[DFT-r2SCAN] Ni₈Al₂Sn (C2/m): permittivity at 633 nm (ε1) = -8.0, permittivity at 633 nm (ε2) = 17